Computed values

With HSE06 on r²SCAN geometries, we obtain for interstitial Ta at the Frank partial of vacancy type in Si [Fd-3m] (Burgers vector 1/3⟨111⟩, line along ⟨110⟩, fault plane (111), core structure: 5/7 ring, with every atom fourfold, one defect per 15.4 Å of line) (remark: the same calculation in r2SCAN missed its lab check) a defect–dislocation interaction energy, attraction counted as positive, Fermi energy 0.17 eV above the valence band edge of 1.49 eV and a defect–dislocation interaction energy, attraction counted as positive, Fermi energy 0.92 eV above the valence band edge of 2.03 eV.